Simulation summary

With SOGGA11, we obtain for zinc-blende magnesium telluride an average electronic part of the relative permittivity of 4.725, a n∞ (orientational average) of 2.174 and a signed birefringence (nε − nω) of 0.000. With PBEsol, we obtain for LiTiRuAs [F-43m] an electron effective mass m* of 0.72 m_e. With r2SCAN, we obtain for Lu4NbV3Si4 [I-42m] (remark: doubtful) a spin polarization P close to the Fermi level of 13.13 % and a largest local spin magnetic moment μ_spin of 0.643 Bohr magnetons. Calculations on barium aluminum tantalate (Ba2AlTaO6) [Fm-3m, cubic] (P = 10 GPa) with r2SCAN yield a calculated lowest direct band-gap energy E_dir of 4.162 eV. With HSE06, we obtain for lead diselenide (PbSe2) [Pa-3, cubic] a cell volume per atom of 31.6 A^3/atom. With r2SCAN, we obtain for hexagonal InSc3 [P6_3/mmc, hexagonal] a lowest zone-center optical phonon frequency (negative if imaginary) of 85.90 cm^-1. With AM05+SOC, we obtain for Fe2BC [Amm2, orthorhombic] an average DOS within approximately ±0.2 eV of the Fermi level of 0.863 states/eV per atom, a largest local spin magnetic moment μ_spin of 1.967 Bohr magnetons and a largest magnitude of the atomic orbital moment μL of 0.027 Bohr magnetons. With PBEsol, we obtain for the Li-Cd-Bi compound LiCdBi [F-43m, cubic] a bulk modulus K of 37 GPa. With r²SCAN+rVV10, we obtain for V3Ti2S4Se6 [P3m1, trigonal] a lowest zone-center optical phonon frequency (negative if imaginary) of 17.86 cm^-1. Calculations on RbAgZnO2 [I4mm] with N12 yield a c33 of 93.97 GPa, a c44 of 3.84 GPa, an isotropic Poisson ratio (VRH) of 0.390, a vL (polycrystal) of 3.110 km/s, a transverse acoustic velocity vT in polycrystalline form of 1.323 km/s and an elastic-constant Debye temperature TD of 167.5 K. With PBEsol+SOC, we obtain for the Mn-Pt-Ni compound MnPt2Ni2 [C2/m, monoclinic] an average DOS within approximately ±0.4 eV of the Fermi level of 1.324 states/eV per atom, a largest local spin magnetic moment μ_spin of 3.298 Bohr magnetons and a largest magnitude of the atomic orbital moment μL of 0.038 Bohr magnetons. Calculations on the Mg-Sc-Ir-Rh compound MgScIrRh [F-43m, cubic] with WC yield a calculated E_gap of 0.00 eV.